DFT results

Task: estimate the PBEsol ΔSCF on HSE06 geometries result for the mean line of the regular O atoms inside the amorphous SiO2 in a stack of amorphous InGaZnO₄ capped with amorphous SiO₂ (model no. 2) (remark: one small model of the interface; includes this model's interface dipole).
Answer: ΔE_B(O 1s) referenced to the average line position inside the a-InGaZnO₄ layer 1.73 eV

Q: What does rev-vdW-DF2 with HSE06 band edges give for a B(Si) center in 4H-SiC [P6₃mc] (substitution at the 2b Wyckoff site, 4-fold coordinated by carbon, mean distance 1.89 Å, chemical potentials set to those of the pure elements) (remark: not checked against measurements)?
A: The formation energy for E_F in the middle of the band gap is 1.44 eV and the preferred defect charge q with the electron chemical potential at mid-gap is -1 e.

Task: estimate the RPBE//rev-vdW-DF2 result for an adlayer of AlCl on Al-terminated θ-CuAl2(001) (1.46 nm² cell) (remark: not checked against measurements).
Answer: mean adsorption energy per adsorbate at 0.7 per nm² (negative values mean binding) -1.33 eV, mean adsorption energy per adsorbate at 2.7 per nm² (negative values mean binding) -1.60 eV, mean adsorption energy per adsorbate at 4.1 per nm² (negative values mean binding) -1.51 eV, mean adsorption energy per adsorbate at 8.2 per nm² (negative values mean binding) -1.48 eV, mean adsorption energy per adsorbate at 8.9 per nm² (negative values mean binding) -1.34 eV and mean adsorption energy per adsorbate at 9.6 per nm² (negative values mean binding) -1.25 eV

Q: What does r²SCAN+rVV10 give for cation-deficient wurtzite Zn₀.₆₇Mg₀.₃₃O with 2.08% of cation sites vacant to compensate Ge on 2.08% of cation sites (stress-free, single Zn₃₀Mg₁₆GeO₄₈ special quasirandom structure, collective polarization reversal through the hexagonal-BN-like intermediate) (remark: not checked against measurements)?
A: The polarization reversal barrier is 37.0 meV per formula unit, the energy difference between the reversed and initial states at fixed dopant positions is 4.1 meV per formula unit and the spontaneous polarization P_s (half the switched charge along c) is 80.6 μC cm⁻².

Task: estimate the r²SCAN-D4//rev-vdW-DF2 result for solid TiCl4 (molecular crystal, space group P21/c, 4 formula units per primitive cell) (remark: the same calculation in rev-vdW-DF2 missed its lab check on differences between like compounds).
Answer: energy of sublimation in the static-lattice approximation 47.1 kJ/mol, ΔH_sub(298 K) 42.1 kJ/mol and D4 contribution to ΔE_sub (static) 29.9 kJ/mol

Task: estimate the PBEsol result for a pseudomorphic Ta film on W(110) (remark: the same calculation in r2SCAN+rVV10 missed its lab check on wetting).
Answer: per-atom energy of deposited monolayer 1 relative to the unstrained bulk metal (negative if the film wets the substrate) -0.47 eV, formation energy per atom of monolayer 2 relative to the unstrained bulk metal -0.06 eV, formation energy per atom of monolayer 3 relative to the unstrained bulk metal 0.07 eV, γ(1 ML/substrate) − γ(bare substrate), with μ_metal = E_bulk -1.06 J m-2, energy released per atom on forming the first monolayer from free gas-phase atoms (positive if exothermic) 9.40 eV and energy per atom to bury the first monolayer beneath the top substrate layer 0.21 eV

Task: estimate the PBEsol + defect scattering theory result for off-center F on Al's site in Ni-Al compound NiAl [Pm-3m] (remark: not checked against measurements).
Answer: residual resistivity per atomic percent in the dilute limit 10.7 μΩ cm per at.%

Q: What does BEEF-vdW on rescaled rev-vdW-DF2 geometries give for substitutional Mo on one Si site 0.4 Å below the Si-terminated TaSi₂(10-12) surface (remark: the same calculation in rev-vdW-DF2 missed its lab check on pure metals)?
A: The reaction energy ΔE for host + Mo(s) → Mo-substituted host + Si(s) is 2.07 eV and the segregation energy E_seg with respect to the same type of site at a depth of 4.2 Å (negative if this site is favoured) is -0.04 eV.